First-principles data

HBr-covered InP(110) (6.1 HBr/nm², initially bare), in-plane supercell area: 1.47 nm2
functional: r2SCAN+rVV10
remark: a rebuilt layer, which a real surface needn't reach
mean Bader charge (added H bonded to 1 P): -0.45 e
mean H-P bond length (added H bonded to 1 P): 1.411 Å

Si(100)-(2×1):H (one H on each dimer atom) with 0.8 H per nm² replaced by F, in-plane supercell area: 1.18 nm2
functional: r2SCAN+rVV10
mean Bader charge (added F bonded to 1 Si): -0.88 e
mean F-Si bond length (added F bonded to 1 Si): 1.613 Å

initially clean Pd(110) after adsorption of 7.0 Cl atoms per nm², in-plane supercell area: 0.86 nm2
functional: r2SCAN+rVV10
remark: its electronic state is in doubt; r2SCAN+rVV10's magnetism here may be an artefact
mean Bader charge (added Cl bonded to 2 Pd): -0.41 e
mean Cl-Pd bond length (added Cl bonded to 2 Pd): 2.400 Å

initially clean monoclinic HfO2(-111) with 1.5 O per nm² each replaced by 2 F, in-plane supercell area: 1.31 nm2
functional: r2SCAN+rVV10
mean Bader charge (added F bonded to 1 Hf): -0.78 e
mean F-Hf bond length (added F bonded to 1 Hf): 2.029 Å

rearranged form of bare β-Si3N4(0001), after replacing 2 N by 3 O at 2.0 places per nm², in-plane supercell area: 1.50 nm2
functional: r2SCAN+rVV10
remark: a rebuilt layer, which a real surface needn't reach
mean Bader charge (added O bonded to 2 Si): -1.67 e
mean O-Si bond length (added O bonded to 2 Si): 1.648 Å

amorphous InGaZnO4 with 6.0 oxygen atoms per nm² of its clean surface exchanged for chlorine at 2 Cl per O, in-plane supercell area: 1.16 nm2
functional: r2SCAN+rVV10
remark: a rebuilt layer, which a real surface needn't reach; one patch of a glass that a learned potential made
mean Bader charge (added Cl bonded to 1 Ga): -0.56 e
mean Cl-Ga bond length (added Cl bonded to 1 Ga): 2.123 Å

initially clean Pt(111) after adsorption of 3.7 Cl atoms per nm², in-plane supercell area: 0.80 nm2
functional: r2SCAN+rVV10
remark: r2SCAN+rVV10's magnetism here may be an artefact
mean Bader charge (added Cl bonded to 2 Pt): -0.32 e
mean Cl-Pt bond length (added Cl bonded to 2 Pt): 2.401 Å

AlN(10-10), with one OH on each top Al and one H on each top N, after adsorbing 6.5 HCl per nm², 0.93 nm² cell
functional: r2SCAN+rVV10
remark: a rebuilt layer, which a real surface needn't reach; the starting surface has a lower form
mean Bader charge (added Cl held by hydrogen bonds alone): -0.77 e

bare TaN(100) in the cubic structure following oxygen adsorption, 2.6 × 10¹⁴ cm⁻² O added, in-plane supercell area: 0.77 nm2
functional: r2SCAN+rVV10
remark: a rebuilt layer, which a real surface needn't reach; r2SCAN+rVV10's magnetism here may be an artefact; the starting surface has a lower form
mean Bader charge (added O bonded to 1 Ta): -0.95 e
mean O-Ta bond length (added O bonded to 1 Ta): 1.714 Å

HCl-dosed SiO2 (101) surface (α-cristobalite, initially 4.9 ≡Si-OH per nm², all single silanols) after adsorption of 2.5 HCl per nm², in-plane supercell area: 1.63 nm2
functional: r2SCAN+rVV10
mean Bader charge (added H bonded to 1 O): 0.64 e
mean H-O bond length (added H bonded to 1 O): 1.022 Å

TiN(100) + 16.8 H/nm² (adsorbed on the bare surface), in-plane supercell area: 0.71 nm2
functional: r2SCAN+rVV10
remark: a rebuilt layer, which a real surface needn't reach
mean Bader charge (added H bonded to 1 N): 0.41 e
mean H-N bond length (added H bonded to 1 N): 1.019 Å

hydroxylated α-phase Al2O3(0001) with 15.3 bridging OH per nm², after replacing 0.7 OH per nm² with Br, in-plane supercell area: 1.37 nm2
functional: r2SCAN+rVV10
mean Bader charge (added Br bonded to 1 Al): -0.78 e
mean Br-Al bond length (added Br bonded to 1 Al): 2.862 Å